eight-atom substitutional C defect occupying (0,0), (0,1), (1,0), (1,1) on the B sublattice and (0,-1), (0,0), (1,-1), (1,0) on the N sublattice of hexagonal BN subjected to (−0.5, +2)% strain by ΔSCF with r2SCAN (spin-purified singlet) → zero-phonon line (ZPL) 1.859 eV
PbCl2 (Fm-3m) by derived from our DFT code (HSE06), and from the study of self-trapping (r2SCAN, with the carrier's self-interaction removed) → calculated band gap minus the self-trapped hole level depth 1.88 eV
2H-AlGaN₂ drift region with a thickness of 20 µm and a doping level of 4 × 10¹⁵ cm⁻³ by VASP (mBJ) → reverse breakdown voltage 7990 V, critical breakdown field 4.82 MV/cm, log10 tunnel current at BV -8.96 A/cm², field strength for an electron impact ionisation rate of 10⁴ per cm 5.65 MV/cm, electron drift velocity at breakdown 0.753 10⁷ cm/s
Ir₂SrGe₂ (I4/mmm), (001)-oriented surface by r2SCAN+rVV10 → work function φ 1.8 eV